According to PET-OMat-S (machine-learned potential), Zr2Pd2Au [Cmcm] has a heat of formation of -0.7 eV atom⁻¹.

According to HSE12s, CaMgYZn(110) [#99] (7.6 Å thin film) has a computed energy band gap of 0.0 eV.

According to PBEsol+SOC, D03 Fe₃Ge(110) (8.0 Å thin film) has a magnetization M of 1.7 μ_B/atom.

At the PET-OMat-S (machine-learned potential) level, Sc2Co3Ga [P63/mmc] shows a bulk modulus B of 125 GPa.

According to PET-OMat-S (machine-learned potential), Hf₂Nb₂CN₃(110) [#10] (5.3 Å thin film) has a γ_surf of 1.6 J m⁻².

According to vdW-DF3-opt1, CsZnAs(112̄0) [#187] (10.6 Å thin film) has a conduction band minimum below the vacuum level of 2.5 eV.

According to HSE, Co₂GaGe₂(0001) [#164] (18.9 Å thin film) (remark: doubtful: it includes the strain energy of another functional's geometry) has a γ_surf of 1.3 J m⁻².

According to MACE-MPA-0 (machine-learned potential), WPt₂Ni [#139] has an elastic stiffness constant C44 of 136.1 GPa, a Voigt-Reuss-Hill Poisson ratio ν_VRH of 0.329, a longitudinal wave velocity of the polycrystalline aggregate of 5.010 km s⁻¹, a polycrystalline transverse sound velocity of 2.528 km s⁻¹ and a Debye temperature from elastic wave velocities of 346.5 K.

According to r2SCAN+SOC, Cd substituting for Ta in Ta2Co [I4/mcm] (1 in 16) (remark: doubtful: it includes the strain energy of another functional's geometry) has a substitution energy E_sub of 1.6 eV.

At the evGW0@r2SCAN level, sulfur substituting for selenium (site 2 of 3) in WMoSe₃Te [#25] (site fraction 1/12) shows a computed largest energy gap near the Fermi level of 1.138 eV and a computed electronic gap between occupied and empty levels of 1.138 eV.

At the HSE level, tin substituting for gallium in GaGeO₃ [#162] (16.7% Sn-doped) shows a computed largest energy gap near the Fermi level of 3.041 eV and a computed electronic gap between occupied and empty levels of 0.000 eV.

According to BEEF-vdW, Co₂Al₃Ga [#224] has a volume of 15 Å³ per atom.